Crystal  Space group  Case  Method  Remark  Result
Sc2Si4O11  P-1  at 3 GPa  r2SCAN+D3(BJ)  doubtful  directionally averaged hole effective mass (harmonic mean) 5.742 mₑ
orthorhombic Sn1 Te1  Pnma  +1.6% (100) biaxial strain  r2SCAN+rVV10  -  longest center-to-vertex distance in the Te coordination polyhedron 2.998 Å; strain perpendicular to the (100) plane -0.586 %
tetragonal C2 Hg1 N2  I-42d  under +3% shear between [110] and [001]  HSE06+D3  -  calculated minimum direct band gap 6.485 eV; directionally averaged hole effective mass (harmonic mean) 2.358 mₑ; strain energy -0.099 meV atom⁻¹; shear stress 0.130 GPa
rhombohedral Cd1 Hg1 Te2  R3m  -  r²SCAN  -  atomic volume 35.4 Å³ per atom
trigonal Cd1 Hg3 Se8 Zn4  P3m1  -1.6% (10-10) biaxial strain  Hartree-Fock  -  atomic volume 27.8 Å³ per atom
rhombohedral Ge1 I3  R-3  +3% (10-10) biaxial strain  r2SCAN+D3(BJ)  -  calculated band gap 2.15 eV
tetragonal B7 N2 P5  I-4m2  -  GGA-PBEsol  -  atomic volume 9.9 Å³ per atom
rhombohedral Cu1 Mn1 O2  R-3m  -  HSE06  -  calculated band gap 0.00 eV